Simulation summary

When Li2Sr2BeO4 in P-1 is calculated with DFT (r2SCAN), the calculated band gap Eg is 5.07 eV.
When TlAs4O6I in P6/mmm is calculated with r2SCAN+rVV10, the calculated band gap Eg is 3.04 eV.